DFT results

compound & system & theory & shortest Ru–Al bond length [Å] & max. Ru-Al bond distance [Å] & minimum Ru–Ru bond length [Å] & d$_{max}$(Ru–Ru) [Å] & ruthenium–nitrogen bond distance to the adsorbate [Å] \\
\hline
clean RuAl(110) surface & surface Ru atom (bonded to 6 Al and 4 Ru, and to N of the adsorbate; 0.2 Å above the adsorbate-free surface's top heavy atom) beside intact adsorbed HNEt2, adsorbate coverage of 1.00 per nm² & r²SCAN+rVV10 & 2.58 & 2.69 & 2.98 & 3.11 & 2.31 \\